DFT results

MgSn5 (space group C2/m, No. 12) by r2SCAN => occupation n_5s per Sn atom 1.7, mean energy of the filled tin 5s states measured from the Fermi level -6.60 eV, occupation n_5p per Sn atom 2.5, mean energy of the filled tin 5p states measured from the Fermi level -3.28 eV
La6NSe3S2 (space group C2/m, No. 12) by r²SCAN+rVV10 => abs(CQ) for S 0.432 MHz, highest ν_NQR(S) 0.216 MHz
Ca2PdAuP2 (space group P-6m2, No. 187) by r2SCAN => bulk modulus K 83 GPa
LaMgPt2Al (space group I-4m2, No. 119) by r2SCAN => electronic density of states at the Fermi level N(EF) 0.53 per eV per atom
LaZnGa3 (space group I4mm, No. 107) by r2SCAN => EFG Vzz (La) 4.55 ×10²¹ V/m², electric field gradient asymmetry η at the lanthanum nucleus 0.00, abs(CQ) for La 22.7 MHz, highest ν_NQR(La) 4.86 MHz, EFG Vzz (Zn) -0.37 ×10²¹ V/m², electric field gradient asymmetry η at the zinc nucleus 0.00
LaPd2Au4 (space group I4/mmm) by r2SCAN => Pd–Pd nearest-neighbor distance 2.72 Å, Au–Au nearest-neighbor distance 2.77 Å, minimum lanthanum–gold bond distance d_min 3.01 Å
Ti2Rh5Ga (space group Pbam) by r2SCAN => Bader partial charge averaged over Ti sites 1.55 e, Bader partial charge averaged over Rh sites -0.70 e, Bader partial charge averaged over Ga sites 0.41 e
C3H4N8O4 (space group P-1, No. 2) by r²SCAN + SOC => SOC-corrected r2SCAN band gap 3.17 eV
SrRh2IrGa4 (space group R-3m, No. 166) by r2SCAN => shear modulus μ 55.1 GPa, E 140 GPa, Poisson ratio 0.27, mass density 8.89 g cm⁻³, incompressibility K 94.5 GPa, universal elastic anisotropy (AU) 0.89
Mg6In5Ge (space group P2/m) by r2SCAN => interband contribution to ε2 at 3 eV 10, interband contribution to ε2 at 5 eV 1.6
MnAl2 (space group Cmmm, No. 65) by r2SCAN => interband ε2 averaged over 800–2500 nm 42
SrAu2Sn2 (space group P2_1/m, No. 11) by r2SCAN => ωp 5.02 eV, RMS Fermi velocity 7.98 ×10⁵ m/s, interconnect figure of merit ρλ 16.2 ×10⁻¹⁶ Ω m², lowest free-carrier plasma energy 4.06 eV, ωp,max 5.52 eV, product of bulk resistivity and mean free path (ρ0λ) along the optimal axis 13.5 ×10⁻¹⁶ Ω m²